DFT results

formula & method & remark & activation barrier from the separately adsorbed reactants [eV] \\
\hline
CCHCHCHCHCC* + O* → CCCHCHCHCC* + OH* step on the (110) surface of Mo & r2SCAN+rVV10//rev-vdW-DF2 & the same calculation in rev-vdW-DF2 missed its lab check & 2.10 \\
cyclo[CCH$_2$CH$_2$CHCHCHCH$_2$CH](ads) + O(ads) → cyclo[CCCH$_2$CH$_2$CHCHCHCH$_2$](ads) + OH(ads) on Rh(211) & rev-vdW-DF2 & this method missed its lab check & 0.93 \\
CH$_3$C(C)C(C)CH$_2$* + O* → CH$_2$C(C)C(C)CH$_2$* + OH* step on the (10$\bar{1}$5) surface of Ru & rev-vdW-DF2 & this method missed its lab check & 1.40 \\
conversion of surface-bound Zn(C$_2$H$_5$) and IrF$_6$ into surface-bound Zn(C$_2$H$_5$)F and IrF$_5$ on Ir(111) & rev-vdW-DF2 & this method missed its lab check; a lower minimum lies just before the saddle & 0.72 \\
reaction TiBr4* + Si* → TiBr3* + SiBr* on Si-terminated TiSi(210) (axes b < c < a) & rev-vdW-DF2 & this method missed its lab check & 0.58 \\
reaction Ti(CH3)* + H* → Ti* + CH4* on Si-terminated C54-TiSi2(111) & r2SCAN+rVV10//rev-vdW-DF2 & the same calculation in rev-vdW-DF2 missed its lab check; the saddle is only one stage's, and another may be higher; DFT didn't follow the whole path & 0.42 \\